Calculated properties

[hybrid DFT (HSE06)] alpha-dimagnesium tricarbide, under 6 GPa: volume = 11.8 Å3/atom
[r2SCAN+rVV10] MnS6F2 (C2/m), ferromagnetic (001) planes stacked antiferromagnetically: mass density = 2.859 g/cm3, average nearest-neighbor distance = 2.087 angstrom
[v2-sregTM] VPtHfS6 (P312) (remark: doubtful: the average over energy may be far from the value at the Fermi level itself, and can even change the other way): near-Fermi-level density of states (DOS, window half-width ≈ 0.4 eV) = 0.334 states/eV per atom
[DFT (LDA)] VNa2S2F (C2/m), under 16 GPa: total magnetic moment per atom = 0.00 μ_B/atom